Compound & Symmetry & Method & Result \\
\hline
D019 Ni$_3$In & - & r2SCAN with spin–orbit coupling & m$_{orb}$(Ni) for M ∥ b 0.030 μB \\
FeCoZn$_2$ & P4mm & r2SCAN with spin–orbit coupling & μ$_{orb}$ of Fe (spins ∥ c) 0.062 μB; iron orbital moment m$_{orb}$ for S ∥ a 0.056 μB \\
MnCoRuZn & F$\bar{4}$3m & r2SCAN with spin–orbit coupling & orbital magnetic moment of manganese with spins along [1 $\bar{1}$ 1] 0.020 μB; orbital magnetic moment of ruthenium with spins along [1 $\bar{1}$ 1] 0.036 μB; orbital magnetic moment of manganese with spins along [110] 0.023 μB; orbital magnetic moment of ruthenium with spins along [110] 0.018 μB \\
MnTeS & F-43m & r2SCAN with spin–orbit coupling & μ$_{orb}$ of Mn (spins ∥ c) 0.023 μB; μ$_{orb}$ of Te (spins ∥ c) 0.037 μB; manganese orbital moment m$_{orb}$ for S ∥ a 0.019 μB; tellurium orbital moment m$_{orb}$ for S ∥ a 0.035 μB \\
Ru$_2$FeAl & P4/mmm & r2SCAN with spin–orbit coupling & μ$_{orb}$ of Ru (spins ∥ c) -0.023 μB \\
Fe$_5$Zn$_2$Ga & I4/mmm & r2SCAN with spin–orbit coupling & μ$_{orb}$ of Zn (spins ∥ c) -0.002 μB; μ$_{orb}$ of Ga (spins ∥ c) -0.003 μB; zinc orbital moment m$_{orb}$ for S ∥ a -0.003 μB; gallium orbital moment m$_{orb}$ for S ∥ a -0.001 μB \\
Y$_2$FeGaC & P4/mmm & r2SCAN with spin–orbit coupling & m$_{orb}$(Fe) for M ∥ b 0.031 μB \\
MnRh$_5$Pt$_2$ & I4/mmm & r2SCAN with spin–orbit coupling & m$_{orb}$(Mn) for M ∥ [0 1 −0.17] 0.019 μB; manganese orbital moment m$_{orb}$ for S ∥ a 0.022 μB \\
FeNi$_3$Pt$_4$ & I4/mmm & r2SCAN with spin–orbit coupling & μ$_{orb}$ of Fe (spins ∥ c) 0.077 μB; μ$_{orb}$ of Pt (spins ∥ c) 0.085 μB; orbital magnetic moment of iron with spins along [110] 0.076 μB; orbital magnetic moment of platinum with spins along [110] 0.104 μB \\
Fe$_2$BP$_3$O$_{12}$ & P6$_3$/m & r2SCAN with spin–orbit coupling & μ$_{orb}$ of Fe (spins ∥ c) 0.014 μB; iron orbital moment m$_{orb}$ for S ∥ a 0.014 μB \\
Fe$_2$Ni$_7$ & P$\bar{6}$2m & r2SCAN with spin–orbit coupling & μ$_{orb}$ of Fe (spins ∥ c) 0.047 μB; iron orbital moment m$_{orb}$ for S ∥ a 0.053 μB \\
CrRu3Si2 & P4/mmm & r2SCAN with spin–orbit coupling & μ$_{orb}$ of Cr (spins ∥ c) -0.003 μB; chromium orbital moment m$_{orb}$ for S ∥ a -0.016 μB \\
CaEuH2Cl2 & P4mm & r2SCAN with spin–orbit coupling & μ$_{orb}$ of Eu (spins ∥ c) -0.036 μB; europium orbital moment m$_{orb}$ for S ∥ a -0.024 μB \\
TlCrHfSe$_4$ & P2/m & r2SCAN with spin–orbit coupling & m$_{orb}$(Cr) for M ∥ b 0.005 μB; m$_{orb}$(Cr) for M ∥ [1 0 −0.78] 0.005 μB \\
Sc3CrRu4 & P4/mmm & r2SCAN with spin–orbit coupling & m$_{orb}$(Cr) for M ∥ b 0.006 μB; chromium orbital moment m$_{orb}$ for S ∥ a 0.002 μB \\
Mn$_2$IrSi & F$\bar{4}$3m & r2SCAN with spin–orbit coupling & orbital magnetic moment of silicon with spins along [1 $\bar{1}$ 1] -0.004 μB; orbital magnetic moment of iridium with spins along [110] 0.022 μB; orbital magnetic moment of silicon with spins along [110] 0.000 μB \\
Ru2FeGa & Fm-3m & r2SCAN with spin–orbit coupling & orbital magnetic moment of iron with spins along [1 1 $\bar{1}$] 0.061 μB; orbital magnetic moment of ruthenium with spins along [1 $\bar{1}$ 0] 0.004 μB \\
VFe$_4$Ir & C2/m & r2SCAN with spin–orbit coupling & m$_{orb}$(V) for M ∥ [1 0 0.47] -0.009 μB; m$_{orb}$(Ir) for M ∥ [1 0 0.47] 0.079 μB; m$_{orb}$(V) for M ∥ b -0.032 μB; m$_{orb}$(Ir) for M ∥ b 0.086 μB \\
Na$_3$VBr$_6$ & C2 & r2SCAN with spin–orbit coupling & m$_{orb}$(V) for M ∥ [1 0 0.06] -0.032 μB \\
MnSc$_2$HfS$_6$ & R3 & r2SCAN with spin–orbit coupling & μ$_{orb}$ of Mn (spins ∥ c) 0.005 μB; manganese orbital moment m$_{orb}$ for S ∥ a 0.005 μB \\
ZnV$_2$Se$_4$ & I4$_1$/amd & r2SCAN with spin–orbit coupling & μ$_{orb}$ of Se (spins ∥ c) 0.010 μB; selenium orbital moment m$_{orb}$ for S ∥ a 0.008 μB \\
Mg$_4$MnB$_{10}$ & P6/mmm & r2SCAN with spin–orbit coupling & μ$_{orb}$ of Mn (spins ∥ c) 0.003 μB; manganese orbital moment m$_{orb}$ for S ∥ a -0.002 μB \\
MnAu$_5$Bi & P4/mmm & r2SCAN with spin–orbit coupling & μ$_{orb}$ of Mn (spins ∥ c) -0.005 μB; m$_{orb}$(Mn) for M ∥ b -0.015 μB \\
CoCrSe$_4$ & C2/m & r2SCAN with spin–orbit coupling & m$_{orb}$(Co) for M ∥ [1 0 0.77] 0.016 μB; m$_{orb}$(Cr) for M ∥ [1 0 0.77] -0.011 μB; m$_{orb}$(Co) for M ∥ b 0.013 μB; m$_{orb}$(Cr) for M ∥ b -0.010 μB \\
MnCoGe & Pnma & r2SCAN with spin–orbit coupling & m$_{orb}$(Mn) for M ∥ b 0.019 μB; manganese orbital moment m$_{orb}$ for S ∥ a 0.020 μB \\
RbRhF6 & R-3 & r2SCAN with spin–orbit coupling & m$_{orb}$(Rh) for M ∥ [1 −0.16 0.58] 0.138 μB; m$_{orb}$(F) for M ∥ [1 −0.16 0.58] 0.016 μB; m$_{orb}$(Rh) for M ∥ [0.60 1 0.01] 0.140 μB; m$_{orb}$(F) for M ∥ [0.60 1 0.01] 0.013 μB \\
Sc$_6$FeS$_2$ & P$\bar{6}$2m & r2SCAN with spin–orbit coupling & μ$_{orb}$ of Fe (spins ∥ c) 0.041 μB; iron orbital moment m$_{orb}$ for S ∥ a 0.036 μB \\
CoPd$_2$Pt & P4mm & r2SCAN with spin–orbit coupling & μ$_{orb}$ of Co (spins ∥ c) 0.098 μB; μ$_{orb}$ of Pt (spins ∥ c) 0.077 μB; cobalt orbital moment m$_{orb}$ for S ∥ a 0.062 μB; platinum orbital moment m$_{orb}$ for S ∥ a 0.101 μB \\
Sr$_2$FeAuO$_6$ & C2/m & r2SCAN with spin–orbit coupling & m$_{orb}$(Fe) for M ∥ b 0.012 μB; orbital magnetic moment of iron with spins along [2 0 $\bar{1}$] 0.013 μB \\
norrishite (KLiMn$_2$Si$_4$O$_{12}$) & - & r2SCAN with spin–orbit coupling & m$_{orb}$(Mn) for M ∥ [1 0 −0.96] -0.001 μB \\
TaMnGa & Imma & r2SCAN with spin–orbit coupling & m$_{orb}$(Mn) for M ∥ b -0.010 μB; μ$_{orb}$ of Mn (spins ∥ c) -0.007 μB \\
La$_2$MnSi & Amm2 & r2SCAN with spin–orbit coupling & manganese orbital moment m$_{orb}$ for S ∥ a -0.008 μB; m$_{orb}$(Mn) for M ∥ b -0.009 μB \\